* SiH3N(CH3)2 adsorbed on Ni/Si-terminated NiSi(111) precovered with 1.7 CH2CHCH2 per nm², 1.16 nm² cell: optB88-vdW//rev-vdW-DF2 (remark: the same calculation in rev-vdW-DF2 missed its lab check on clean surfaces; an adsorbed state may be short-lived) adsorption energy E_ads (negative = bound) -0.86 eV
* AlMe2Cl adsorbed on amorphous HfO2 with 6.7 OH per nm², adsorbed as the whole molecule, 0.84 per square nanometre: ωB97M-V//r2SCAN+rVV10 (remark: not checked against measurements; one small patch, and a learned potential made the glass; counts from the monomer, though the vapour can be largely dimers) adsorption energy (negative if bound) -2.12 eV
* H2 adsorbed on Si-terminated tetragonal MoSi2(112) precovered with 3.2 CH per nm², cell cross-section 1.24 nm^2: RPBE//rev-vdW-DF2 (remark: the same calculation in rev-vdW-DF2 missed its lab check on clean surfaces) adsorption energy E_ads (negative = bound) 0.02 eV, adsorption energy relative to that on the clean surface (positive = destabilized) 0.00 eV
* Ni(CH2CHCH2)2 adsorbed on Ni(111): RPBE//rev-vdW-DF2 (remark: the same calculation in rev-vdW-DF2 missed its lab check) adsorption energy E_ads (negative = bound) -0.03 eV, formation energy (reference species: Ni(s), CH4(g), H2(g)) 7.73 eV
* H2O/Si(100)-(2×1)-F (one F bonded to each dimer atom), adsorbed as the whole molecule, 0.85 per square nanometre: r2SCAN+rVV10 (remark: not checked against measurements) adsorption energy (negative if bound) -0.60 eV
* AlMe3 adsorbed on bare monoclinic WO3(001), adsorbed as the whole molecule, 0.92 per square nanometre: RPBE-D3//r2SCAN+rVV10 (remark: not checked against measurements; the gap nearly closes, so it's sensitive to the cell and method; counts from the monomer, though the vapour can be largely dimers; at best metastable, as a reacted form is lower in r2SCAN+rVV10) adsorption energy (negative if bound) -0.87 eV
* CH3 adsorbed on (110)-oriented, Al/Ni-terminated NiAl after predeposition of 12.8 Al atoms per nm², cell cross-section 0.94 nm^2: RPBE//rev-vdW-DF2 (remark: the same calculation in rev-vdW-DF2 missed its lab check on clean surfaces; the surface itself rearranges) adsorption energy E_ads (negative = bound) -2.12 eV, adsorption energy relative to that on the clean surface (positive = destabilized) -1.00 eV
* 1,2,4-triazole adsorbed on β-Si3N4(0001) with 6.0 F and 6.0 NH per nm², adsorbed as the whole molecule, 0.67 per square nanometre: rev-vdW-DF2//r2SCAN+rVV10 (remark: not checked against measurements) adsorption energy (negative if bound) -0.49 eV
* HfCp2Me2 adsorbed on α-cristobalite SiO2(101) with 2.4 OSiMe3 and 2.4 OH per nm², adsorbed as the whole molecule, 0.61 per square nanometre: ωB97M-V//r2SCAN+rVV10 (remark: not checked against measurements; one of several forms of this termination) adsorption energy (negative if bound) -0.62 eV
* CH3CH(CH3)OH on Al-terminated Al3Ti(110): optB88-vdW//rev-vdW-DF2 (remark: the same calculation in rev-vdW-DF2 missed its lab check) adsorption energy E_ads (negative = bound) -0.89 eV, formation energy referenced to gas-phase CH4, H2O and H2 1.23 eV
* GaN(0001) with NH2 on three of every four top Ga atoms and NH3 on the fourth, with adsorbed MoO2Cl2, adsorbed as the whole molecule, 0.95 per square nanometre: HSE06-D3//r2SCAN+rVV10 (remark: not checked against measurements; the slab has an unscreened polarization field) adsorption energy (negative if bound) -0.81 eV
* benzaldehyde adsorbed on amorphous Al2O3 with 7.2 OH per nm², adsorbed as the whole molecule, 0.90 per square nanometre: rev-vdW-DF2//r2SCAN+rVV10 (remark: not checked against measurements; one small patch, and a learned potential made the glass; the surface is metastable, as it has a lower form) adsorption energy (negative if bound) -1.08 eV
* CoCp2 adsorbed on a free sheet of graphene, adsorbed as the whole molecule, 0.77 per square nanometre: rev-vdW-DF2//r2SCAN+rVV10 (remark: not checked against measurements) adsorption energy (negative if bound) -0.62 eV
* NO adsorbed on bare Si0.5Ge0.5(100), with buckled dimers (p(2×2)), coverage 0.82 per nm², intact: ωB97M-V//r2SCAN+rVV10 (remark: the same calculation in r2SCAN+rVV10 missed its lab check; one random arrangement of the alloy; at best metastable, as a reacted form is lower in r2SCAN+rVV10; a bond of the surface opens) adsorption energy (negative if bound) -1.39 eV
* SiH2Cl2 on Si-precovered (16.1 nm⁻²), Si-terminated CoSi2(111), cell cross-section 1.12 nm^2: optB88-vdW//rev-vdW-DF2 (remark: the same calculation in rev-vdW-DF2 missed its lab check on clean surfaces) adsorption energy E_ads (negative = bound) -0.41 eV, adsorption energy relative to that on the clean surface (positive = destabilized) 0.03 eV
* SiMe3Cl adsorbed on 4H-SiC(0001), with one OH on each top Si atom, adsorbed as the whole molecule, 1.02 per square nanometre: r2SCAN+rVV10 (remark: not checked against measurements; an idealized termination) adsorption energy (negative if bound) -0.40 eV